DFT results

We ran OFR2 on RhSn2 in I4/mcm and found that its density of states within about 0.2 eV of the Fermi energy is 0.386 states/eV per atom.

We ran PBEsol on SrSb in Immm and found that its density of states within about 0.2 eV of the Fermi energy is 0.250 states/eV per atom and its average vF is 3.812 10⁵ m/s.

We ran LDA on Mg4AgAl in I422 and found that its density of states within about 0.2 eV of the Fermi energy is 0.419 states/eV per atom.

Experimentally, unstrained Co2MnGa (L21, Fm-3m) has an ordered moment of 3 μB (for Mn). When Heusler Co2MnGa (+4.5% uniaxial strain along [111]) is calculated with WC, the density of states within about 0.2 eV of the Fermi energy is 0.618 states/eV per atom, the average vF is 1.893 10⁵ m/s, the spin polarisation near the Fermi level is 67.99 % and the largest atomic spin magnetic moment is 2.688 μB.

We ran PBEsol on ZrNb3CN3 in Amm2 and found that its density of states within about 0.2 eV of the Fermi energy is 0.348 states/eV per atom, its Voigt–Reuss–Hill shear modulus is 173.3 GPa, its E_VRH is 435.1 GPa, its ν_VRH is 0.255, its longitudinal wave velocity of the polycrystalline aggregate is 8.119 km s⁻¹ and its transverse sound velocity vt of the polycrystalline aggregate is 4.656 km s⁻¹.

We ran v2-sregTM on SnSiGe2 in P3m1 (at 4.5 GPa) and found that its density of states within about 0.2 eV of the Fermi energy is 0.087 states/eV per atom.

When Ta3Mo5 in Fmmm is calculated with HSEsol, the density of states within about 0.2 eV of the Fermi energy is 0.398 states/eV per atom.

When OsO2 in P42/mnm is calculated with r²SCAN-L, the density of states within about 0.2 eV of the Fermi energy is 0.453 states/eV per atom.